{"formula": "ordered AgSbSe0.5S2.5", "sg": "#8", "xc": "MACE-MPA-0 (machine-learned potential)", "volume [Å³/atom]": 23}